First-principles data

r2SCAN+rVV10 run on Cmc21 Si2N2O(010) on Im-3m Nb(100) (remark: this method missed its lab check) finished: static dielectric constant κ of the film's parent bulk crystal perpendicular to the interface = 6.12, bulk ε∞ of the film material along the surface normal = 3.27
r2SCAN+rVV10 with HSE06 band edges run on W(110) deposited on ZnF2(110) finished: n-type SBH = 1.70 eV
DFT-r2SCAN run on Au on AlGaN2(10-10) finished: areal energy density of the interface = 1.69 J/m2
r2SCAN+rVV10 with HSE06 band edges run on tetragonal HfO2(101)/hexagonal WS2(0001) junction finished: valence band offset (film relative to the substrate) = -2.63 eV, conduction band offset (film relative to the substrate) = 2.17 eV
r2SCAN+rVV10 with HSE06 band edges run on Pmn21 WTe2(001) on F-43m AlP(110) (remark: this method failed a lab check: a barrier's change between two metals on one substrate) finished: n-type SBH = 0.54 eV, p-type SBH = 1.73 eV
r2SCAN+rVV10 run on Al3Sc(111) deposited on N-terminated ε-TaN-type TaN(11−21) (remark: this method failed its lab check) finished: reversible work per unit area to separate the interface into two free surfaces = 2.47 J/m2, effective work of adhesion min(W_sep, 2γ_metal) = 2.47 J/m2, contact angle = 50 deg
a dielectric-dependent hybrid + SOC run on BaZrO3/BaZr0.75Sn0.25O3 on BaZr0.75Sn0.25O3(001) finished: valence band offset (first layer relative to the second layer) = 0.014 eV, theoretical band gap Eg of the first layer = 5.204 eV, theoretical band gap Eg of the second layer = 5.434 eV
HSE06 with r2SCAN's spin-orbit shift run on SnS/MoTe2 van der Waals heterostructure finished: theoretical band gap Eg of the bottom layer = 1.367 eV, theoretical band gap Eg of the top layer = 2.126 eV
r2SCAN+rVV10 run on monoclinic ZrSe3(001)/trigonal Ge2Sb2Te5(0001) finished: work per unit area to separate the interface into two free surfaces = 0.32 J/m2, minimum interfacial distance = 3.78 Å, dipole potential step across the interface = 0.30 eV
r2SCAN+rVV10 run on Au(001) deposited on OsO2(110) finished: reversible work per unit area to separate the interface into two free surfaces = 1.48 J/m2, effective work of adhesion min(W_sep, 2γ_metal) = 1.48 J/m2, contact angle = 86 deg, equilibrium interface separation deq = 1.66 Å
HSE06 + SOC run on In0.8125Ga0.1875As0.5625P0.4375/InxAl1−xAs (x = 0.375) heterojunction, coherently strained to (001)-oriented InP finished: conduction band offset (second layer relative to the first layer) = 0.595 eV, valence band offset (first layer relative to the second layer) = 0.136 eV, theoretical band gap Eg of the first layer = 0.880 eV, theoretical band gap Eg of the second layer = 1.611 eV
HSE06 + SOC run on Si0.9375Ge0.0625/Ge on Si0.5Ge0.5(110) finished: conduction band offset (second layer relative to the first layer) = 0.359 eV, valence band offset (first layer relative to the second layer) = -0.787 eV, theoretical band gap Eg of the first layer = 0.977 eV, theoretical band gap Eg of the second layer = 0.548 eV
DFT-r2SCAN run on largely disordered Y3Mg on amorphous ZrO2 (remark: a learned potential made the glass) finished: work function of the separated electrode = 3.006 eV, work of adhesion Wad for rigid separation = 4.674 J/m2
r2SCAN+rVV10 with HSE06 band edges run on Pt(111) deposited on polar orthorhombic hafnia-type ZrO2(100) finished: n-type SBH = 2.03 eV
r2SCAN+rVV10 run on tetragonal Ga2AsP(100) [zincblende (110)]/tetragonal BaTiO3(110) finished: work per unit area to separate the interface into two free surfaces = 1.29 J/m2, minimum interfacial distance = 1.95 Å, dipole potential step across the interface = 1.86 eV
r2SCAN+rVV10 run on P6/mmm Li3N(10-10) on P31c Si3N4(10-10) finished: work per unit area to separate the interface into two free surfaces = 3.41 J/m2, minimum interfacial distance = 1.66 Å, dipole potential step across the interface = -1.30 eV